First-principles data

We ran r2SCAN + spin-orbit coupling on Ba3Sb2P (space group P-62m) (remark: The undoped crystal's own electrons and holes change the coefficient by 10 μV/K or more up to 10¹⁹ per cm³ at 600 K and up to 10²⁰ at 900 K, and the second set's often at heavier doping and lower temperature too. Those values, of which some even have their sign reversed, hang on the gap, and on giving electrons and holes the same relaxation time. r2SCAN usually makes a gap too narrow. HSE06 gives these bands a gap of 0.62 eV) and found that its undoped conductivity over relaxation time (300 K) is 0.0012 ×10¹⁸ per Ω m s, its undoped conductivity over relaxation time (600 K) is 0.16 ×10¹⁸ per Ω m s and its undoped conductivity over relaxation time (900 K) is 1.1 ×10¹⁸ per Ω m s.

When BiInS₂ (space group #15) is calculated with r2SCAN + spin-orbit coupling (remark: The undoped crystal's own electrons and holes change the coefficient by 10 μV/K or more up to 10²¹ per cm³ at 300 K, up to 10²¹ at 600 K and up to 10²¹ at 900 K, and the second set's often at heavier doping and lower temperature too. Those values, of which some even have their sign reversed, hang on the overlap, and on giving electrons and holes the same relaxation time. r2SCAN can close a real gap. HSE06 gives these bands no gap), the undoped conductivity over relaxation time (300 K) is 240 ×10¹⁸ per Ω m s, the undoped conductivity over relaxation time (600 K) is 240 ×10¹⁸ per Ω m s and the undoped conductivity over relaxation time (900 K) is 240 ×10¹⁸ per Ω m s.

We ran r2SCAN+U + spin-orbit coupling on BaNiO2 (space group Cmcm) and found that its undoped conductivity over relaxation time (a, 900 K) is 0.00018 ×10¹⁸ per Ω m s, its undoped conductivity over relaxation time (b, 900 K) is 8.5e-05 ×10¹⁸ per Ω m s and its undoped conductivity over relaxation time (c, 900 K) is 0.00077 ×10¹⁸ per Ω m s.

When CaSb₂Te₄ (space group #166) is calculated with HSE06 + spin-orbit coupling, the undoped conductivity over relaxation time (a, 300 K) is 3.7e-05 ×10¹⁸ per Ω m s, the undoped conductivity over relaxation time (a, 600 K) is 0.019 ×10¹⁸ per Ω m s, the undoped conductivity over relaxation time (a, 900 K) is 0.19 ×10¹⁸ per Ω m s, the undoped conductivity over relaxation time (c, 300 K) is 8.3e-06 ×10¹⁸ per Ω m s, the undoped conductivity over relaxation time (c, 600 K) is 0.0036 ×10¹⁸ per Ω m s and the undoped conductivity over relaxation time (c, 900 K) is 0.034 ×10¹⁸ per Ω m s.

When Th₂Re₂Si₂C (space group #12) is calculated with r2SCAN + spin-orbit coupling (remark: The undoped crystal's own electrons and holes change the coefficient by 10 μV/K or more up to 10²¹ per cm³ at 300 K, up to 10²¹ at 600 K and up to 10²¹ at 900 K, and the second set's often at heavier doping and lower temperature too. Those values, of which some even have their sign reversed, hang on the overlap, and on giving electrons and holes the same relaxation time. r2SCAN can close a real gap. HSE06 gives these bands no gap), the undoped conductivity over relaxation time (third, 300 K) is 36 ×10¹⁸ per Ω m s, the undoped conductivity over relaxation time (third, 600 K) is 40 ×10¹⁸ per Ω m s and the undoped conductivity over relaxation time (third, 900 K) is 45 ×10¹⁸ per Ω m s.

We ran r2SCAN + spin-orbit coupling on Sr₄SbPO (space group #107) and found that its undoped conductivity over relaxation time (a, 900 K) is 0.0014 ×10¹⁸ per Ω m s and its undoped conductivity over relaxation time (c, 900 K) is 0.00023 ×10¹⁸ per Ω m s.

We ran HSE06 + spin-orbit coupling on Sn₃Se₂S₂ (space group #12) and found that its undoped conductivity over relaxation time (best conducting, 600 K) is 0.00097 ×10¹⁸ per Ω m s, its undoped conductivity over relaxation time (best conducting, 900 K) is 0.035 ×10¹⁸ per Ω m s, its undoped conductivity over relaxation time (second, 600 K) is 0.00079 ×10¹⁸ per Ω m s, its undoped conductivity over relaxation time (second, 900 K) is 0.027 ×10¹⁸ per Ω m s, its undoped conductivity over relaxation time (third, 600 K) is 0.00039 ×10¹⁸ per Ω m s and its undoped conductivity over relaxation time (third, 900 K) is 0.014 ×10¹⁸ per Ω m s.

We ran r2SCAN + spin-orbit coupling on HgCd₂Te₃ (space group #9) (remark: The undoped crystal's own electrons and holes change the coefficient by 10 μV/K or more up to 10¹⁸ per cm³ at 600 K and up to 10¹⁹ at 900 K, and the second set's often at heavier doping and lower temperature too. Those values, of which some even have their sign reversed, hang on the gap, and on giving electrons and holes the same relaxation time. r2SCAN usually makes a gap too narrow. HSE06 gives these bands a gap of 0.72 eV) and found that its undoped conductivity over relaxation time (third, 300 K) is 0.00068 ×10¹⁸ per Ω m s, its undoped conductivity over relaxation time (third, 600 K) is 0.071 ×10¹⁸ per Ω m s and its undoped conductivity over relaxation time (third, 900 K) is 0.40 ×10¹⁸ per Ω m s.

We ran r2SCAN + spin-orbit coupling on Al2SbP (space group I-42d) and found that its undoped conductivity over relaxation time (900 K) is 0.0013 ×10¹⁸ per Ω m s.

When AgSnAsTe₃ (space group #11) is calculated with HSE06 + spin-orbit coupling, the undoped conductivity over relaxation time (300 K) is 0.00016 ×10¹⁸ per Ω m s, the undoped conductivity over relaxation time (600 K) is 0.084 ×10¹⁸ per Ω m s and the undoped conductivity over relaxation time (900 K) is 0.82 ×10¹⁸ per Ω m s.

We ran r2SCAN + spin-orbit coupling on LaInPO (space group #166) and found that its undoped conductivity over relaxation time (900 K) is 8.9e-05 ×10¹⁸ per Ω m s.

We ran HSE06 + spin-orbit coupling on CoTaTe₂ (space group #156) and found that its undoped conductivity over relaxation time (600 K) is 0.014 ×10¹⁸ per Ω m s and its undoped conductivity over relaxation time (900 K) is 0.26 ×10¹⁸ per Ω m s.

When AgInGa₄Te₈ (space group #5) is calculated with HSE06 + spin-orbit coupling, the undoped conductivity over relaxation time (600 K) is 0.0020 ×10¹⁸ per Ω m s and the undoped conductivity over relaxation time (900 K) is 0.048 ×10¹⁸ per Ω m s.

We ran HSE06 + spin-orbit coupling on BaMg₂Ge₂ (space group #139) and found that its undoped conductivity over relaxation time (300 K) is 73 ×10¹⁸ per Ω m s, its undoped conductivity over relaxation time (600 K) is 77 ×10¹⁸ per Ω m s and its undoped conductivity over relaxation time (900 K) is 85 ×10¹⁸ per Ω m s.

When In₂S₃ (space group #44) is calculated with r2SCAN + spin-orbit coupling, the undoped conductivity over relaxation time (a, 900 K) is 0.0049 ×10¹⁸ per Ω m s, the undoped conductivity over relaxation time (b, 900 K) is 0.0028 ×10¹⁸ per Ω m s and the undoped conductivity over relaxation time (c, 900 K) is 0.0034 ×10¹⁸ per Ω m s.

When AgAuGa2Te4 (space group I-4) is calculated with r2SCAN + spin-orbit coupling (remark: The undoped crystal's own electrons and holes change the coefficient by 10 μV/K or more up to 10¹⁸ per cm³ at 300 K, up to 10¹⁹ at 600 K and up to 10¹⁹ at 900 K, and the second set's often at heavier doping and lower temperature too. Those values, of which some even have their sign reversed, hang on the gap, and on giving electrons and holes the same relaxation time. r2SCAN usually makes a gap too narrow. HSE06 gives these bands a gap of 0.58 eV), the undoped conductivity over relaxation time (a, 300 K) is 0.031 ×10¹⁸ per Ω m s, the undoped conductivity over relaxation time (a, 600 K) is 0.34 ×10¹⁸ per Ω m s, the undoped conductivity over relaxation time (a, 900 K) is 0.95 ×10¹⁸ per Ω m s, the undoped conductivity over relaxation time (c, 300 K) is 0.048 ×10¹⁸ per Ω m s, the undoped conductivity over relaxation time (c, 600 K) is 0.45 ×10¹⁸ per Ω m s and the undoped conductivity over relaxation time (c, 900 K) is 1.2 ×10¹⁸ per Ω m s.

We ran HSE06 + spin-orbit coupling on ZrS₂ (space group #186) and found that its undoped conductivity over relaxation time (900 K) is 0.00042 ×10¹⁸ per Ω m s.

When pyrargyrite Ag3SbS3 (space group R3c) is calculated with r2SCAN + spin-orbit coupling (remark: The undoped crystal's own electrons and holes change the coefficient by 10 μV/K or more up to 10¹⁸ per cm³ at 900 K, and the second set's often at heavier doping and lower temperature too. Those values hang on the gap, and on giving electrons and holes the same relaxation time. r2SCAN usually makes a gap too narrow. HSE06 gives these bands a gap of 1.44 eV), the undoped conductivity over relaxation time (a, 600 K) is 0.00062 ×10¹⁸ per Ω m s, the undoped conductivity over relaxation time (a, 900 K) is 0.024 ×10¹⁸ per Ω m s, the undoped conductivity over relaxation time (c, 600 K) is 0.00050 ×10¹⁸ per Ω m s and the undoped conductivity over relaxation time (c, 900 K) is 0.020 ×10¹⁸ per Ω m s.

When Y3AlC3 (space group Pmma) is calculated with r2SCAN + spin-orbit coupling (remark: The undoped crystal's own electrons and holes change the coefficient by 10 μV/K or more up to 10²¹ per cm³ at 300 K, up to 10²¹ at 600 K and up to 10²¹ at 900 K, and the second set's often at heavier doping and lower temperature too. Those values, of which some even have their sign reversed, hang on the overlap, and on giving electrons and holes the same relaxation time. r2SCAN can close a real gap. HSE06 gives these bands no gap), the undoped conductivity over relaxation time (c, 300 K) is 110 ×10¹⁸ per Ω m s, the undoped conductivity over relaxation time (c, 600 K) is 110 ×10¹⁸ per Ω m s and the undoped conductivity over relaxation time (c, 900 K) is 100 ×10¹⁸ per Ω m s.

We ran HSE06 + spin-orbit coupling on KMgSb (space group #129) and found that its undoped conductivity over relaxation time (900 K) is 0.00020 ×10¹⁸ per Ω m s.

We ran HSE06 + spin-orbit coupling on AuGe₂S₂ (space group #12) and found that its undoped conductivity over relaxation time (best conducting, 300 K) is 260 ×10¹⁸ per Ω m s, its undoped conductivity over relaxation time (best conducting, 600 K) is 260 ×10¹⁸ per Ω m s, its undoped conductivity over relaxation time (best conducting, 900 K) is 260 ×10¹⁸ per Ω m s, its undoped conductivity over relaxation time (second, 300 K) is 110 ×10¹⁸ per Ω m s, its undoped conductivity over relaxation time (second, 600 K) is 110 ×10¹⁸ per Ω m s and its undoped conductivity over relaxation time (second, 900 K) is 100 ×10¹⁸ per Ω m s.

We ran r2SCAN + spin-orbit coupling on beta-BaZn₂As₂ (remark: The undoped crystal's own electrons and holes change the coefficient by 10 μV/K or more up to 10¹⁹ per cm³ at 300 K, up to 10²⁰ at 600 K and up to 10²⁰ at 900 K, and the second set's often at heavier doping and lower temperature too. Those values, of which some even have their sign reversed, hang on the overlap, and on giving electrons and holes the same relaxation time. r2SCAN can close a real gap. HSE06 gives these bands a gap of 0.27 eV) and found that its undoped conductivity over relaxation time (a, 300 K) is 0.99 ×10¹⁸ per Ω m s, its undoped conductivity over relaxation time (a, 600 K) is 2.6 ×10¹⁸ per Ω m s, its undoped conductivity over relaxation time (a, 900 K) is 5.0 ×10¹⁸ per Ω m s, its undoped conductivity over relaxation time (c, 300 K) is 1.1 ×10¹⁸ per Ω m s, its undoped conductivity over relaxation time (c, 600 K) is 2.4 ×10¹⁸ per Ω m s and its undoped conductivity over relaxation time (c, 900 K) is 3.7 ×10¹⁸ per Ω m s.

When Cd5Te4S (space group R3m) is calculated with r2SCAN + spin-orbit coupling (remark: The undoped crystal's own electrons and holes change the coefficient by 10 μV/K or more up to 10¹⁸ per cm³ at 600 K and up to 10¹⁹ at 900 K, and the second set's often at heavier doping and lower temperature too. Those values hang on the gap, and on giving electrons and holes the same relaxation time. r2SCAN usually makes a gap too narrow. HSE06 gives these bands a gap of 0.84 eV), the undoped conductivity over relaxation time (300 K) is 6.8e-05 ×10¹⁸ per Ω m s, the undoped conductivity over relaxation time (600 K) is 0.019 ×10¹⁸ per Ω m s and the undoped conductivity over relaxation time (900 K) is 0.16 ×10¹⁸ per Ω m s.

We ran r2SCAN + spin-orbit coupling on AgGa₅Te₈ (space group #5) (remark: The undoped crystal's own electrons and holes change the coefficient by 10 μV/K or more up to 10¹⁸ per cm³ at 300 K, up to 10¹⁹ at 600 K and up to 10²⁰ at 900 K, and the second set's often at heavier doping and lower temperature too. Those values, of which some even have their sign reversed, hang on the gap, and on giving electrons and holes the same relaxation time. r2SCAN usually makes a gap too narrow. HSE06 gives these bands a gap of 0.56 eV) and found that its undoped conductivity over relaxation time (best conducting, 300 K) is 0.020 ×10¹⁸ per Ω m s, its undoped conductivity over relaxation time (best conducting, 600 K) is 0.43 ×10¹⁸ per Ω m s, its undoped conductivity over relaxation time (best conducting, 900 K) is 1.6 ×10¹⁸ per Ω m s, its undoped conductivity over relaxation time (second, 300 K) is 0.015 ×10¹⁸ per Ω m s, its undoped conductivity over relaxation time (second, 600 K) is 0.32 ×10¹⁸ per Ω m s and its undoped conductivity over relaxation time (second, 900 K) is 1.3 ×10¹⁸ per Ω m s.

We ran r2SCAN + spin-orbit coupling on HgP₂ (space group #33) and found that its undoped conductivity over relaxation time (a, 900 K) is 0.0017 ×10¹⁸ per Ω m s, its undoped conductivity over relaxation time (b, 900 K) is 0.0017 ×10¹⁸ per Ω m s and its undoped conductivity over relaxation time (c, 900 K) is 0.0020 ×10¹⁸ per Ω m s.

When SrPt₄As₆ (space group #15) is calculated with HSE06 + spin-orbit coupling, the undoped conductivity over relaxation time (300 K) is 0.00016 ×10¹⁸ per Ω m s, the undoped conductivity over relaxation time (600 K) is 0.057 ×10¹⁸ per Ω m s and the undoped conductivity over relaxation time (900 K) is 0.53 ×10¹⁸ per Ω m s.

We ran r2SCAN + spin-orbit coupling on AuAlTe (space group #12) (remark: The undoped crystal's own electrons and holes change the coefficient by 10 μV/K or more up to 10²⁰ per cm³ at 300 K, up to 10²⁰ at 600 K and up to 10²⁰ at 900 K, and the second set's often at heavier doping and lower temperature too. Those values, of which some even have their sign reversed, hang on the overlap, and on giving electrons and holes the same relaxation time. r2SCAN can close a real gap. HSE06 gives these bands no gap) and found that its undoped conductivity over relaxation time (third, 300 K) is 34 ×10¹⁸ per Ω m s, its undoped conductivity over relaxation time (third, 600 K) is 36 ×10¹⁸ per Ω m s and its undoped conductivity over relaxation time (third, 900 K) is 39 ×10¹⁸ per Ω m s.

When Ba3As2P (space group P-62m) is calculated with r2SCAN + spin-orbit coupling (remark: The undoped crystal's own electrons and holes change the coefficient by 10 μV/K or more up to 10¹⁸ per cm³ at 600 K and up to 10²⁰ at 900 K, and the second set's often at heavier doping and lower temperature too. Those values, of which some even have their sign reversed, hang on the gap, and on giving electrons and holes the same relaxation time. r2SCAN usually makes a gap too narrow. HSE06 gives these bands a gap of 0.91 eV), the undoped conductivity over relaxation time (a, 300 K) is 7.7e-06 ×10¹⁸ per Ω m s, the undoped conductivity over relaxation time (a, 600 K) is 0.0075 ×10¹⁸ per Ω m s, the undoped conductivity over relaxation time (a, 900 K) is 0.094 ×10¹⁸ per Ω m s, the undoped conductivity over relaxation time (c, 300 K) is 4.7e-05 ×10¹⁸ per Ω m s, the undoped conductivity over relaxation time (c, 600 K) is 0.058 ×10¹⁸ per Ω m s and the undoped conductivity over relaxation time (c, 900 K) is 0.86 ×10¹⁸ per Ω m s.

When Ag₂Mg₂TeO₆ (space group #12) is calculated with r2SCAN + spin-orbit coupling, the undoped conductivity over relaxation time (best conducting, 900 K) is 0.00039 ×10¹⁸ per Ω m s, the undoped conductivity over relaxation time (second, 900 K) is 0.00030 ×10¹⁸ per Ω m s and the undoped conductivity over relaxation time (third, 900 K) is 0.00027 ×10¹⁸ per Ω m s.

When lautite (CuAsS) (space group #62) is calculated with HSE06 + spin-orbit coupling, the undoped conductivity over relaxation time (300 K) is 2.9e-05 ×10¹⁸ per Ω m s, the undoped conductivity over relaxation time (600 K) is 0.023 ×10¹⁸ per Ω m s and the undoped conductivity over relaxation time (900 K) is 0.30 ×10¹⁸ per Ω m s.

We ran r2SCAN + spin-orbit coupling on beta-FeSi₂ (remark: The undoped crystal's own electrons and holes change the coefficient by 10 μV/K or more up to 10¹⁹ per cm³ at 900 K, and the second set's often at heavier doping and lower temperature too. Those values hang on the gap, and on giving electrons and holes the same relaxation time. HSE06 gives these bands a gap of 1.60 eV) and found that its undoped conductivity over relaxation time (600 K) is 0.0011 ×10¹⁸ per Ω m s and its undoped conductivity over relaxation time (900 K) is 0.039 ×10¹⁸ per Ω m s.

When B (space group #58) is calculated with r2SCAN + spin-orbit coupling, the undoped conductivity over relaxation time (900 K) is 0.00089 ×10¹⁸ per Ω m s.